DFT results

L12 ZrPt3(110) in Pm-3m was studied in r²SCAN+rVV10, where its surface energy σ equals 2.69 J/m².
Within r²SCAN+D4, SiS(001) in Pnma is found to have a surface energy σ of 0.11 J/m².